Computed values

Task: estimate the HSE result for S substitutional at the Se site of freestanding single-layer 1T-PtSe₂ (remark: a hybrid suits the metal reservoir poorly; not checked against measurements).
Answer: formation energy when neutral (from α-S and solid Se) 0.09 eV

Q: What does HSE give for Cu_W point defect in suspended monolayer 2H-WS₂ (remark: a lower bound, as the guest's own compounds aren't counted; not checked against measurements)?
A: The neutral defect formation energy (W-rich, Cu from fcc Cu) is 6.19 eV and the neutral defect formation energy (S-rich, Cu from fcc Cu) is 3.45 eV.

Q: What does HSE give for Ti on Te's site in free-standing monolayer 2H-MoTe2 (remark: not checked against measurements)?
A: The formation energy when neutral (from hcp Ti and solid Te) is 1.94 eV.

Q: What does HSE give for CH₂_S defect in free-standing single-layer 2H-MoS₂ (remark: a lower bound, as the guest's own compounds aren't counted; not checked against measurements)?
A: The formation energy in the neutral charge state in the Mo-rich limit, with C referenced to graphite and H to gas-phase H₂ is 0.72 eV and the formation energy in the neutral charge state in the S-rich limit, with C referenced to graphite and H to gas-phase H₂ is 2.18 eV.

Q: What does HSE give for H_Se point defect in suspended monolayer 2H-MoSe₂ (remark: not checked against measurements)?
A: The E_f(q = 0), H₂ gas and solid Se references is 2.37 eV.

Q: What does r²SCAN+rVV10 give for Re_W–H_ad complex in free-standing monolayer 2H-WSe₂ (remark: the same atoms are lower as another defect; a lower bound, as the guest's own compounds aren't counted; not checked against measurements)?
A: The formation energy of the uncharged defect under tungsten-rich conditions, with rhenium from hexagonal close-packed rhenium and hydrogen from H₂ gas is 2.56 eV and the formation energy of the uncharged defect under selenium-rich conditions, with rhenium from hexagonal close-packed rhenium and hydrogen from H₂ gas is 0.94 eV.

Task: estimate the rev-vdW-DF2 result for Te vacancy in freestanding monolayer GaTe (remark: not checked against measurements).
Answer: E_form of the neutral state, Te-rich limit (μ_Te = bulk Te) 2.12 eV, formation energy of the neutral defect under Ga-rich conditions 1.55 eV and formation energy of the neutral defect under Te-rich conditions 2.12 eV

Q: What does rev-vdW-DF2 give for arsenic on the nitrogen site in freestanding monolayer h-BN (remark: depends on the cell's size; not checked against measurements)?
A: The formation energy when neutral (from solid As and N2 gas) is 4.86 eV.